Computed values

| Crystal | Symmetry | Method | Enthalpy of formation [eV/atom] |
|---|---|---|---|
| LiOsPb2O6 | Fm-3m | MACE-MPA-0 (machine-learned potential) | -1.35 |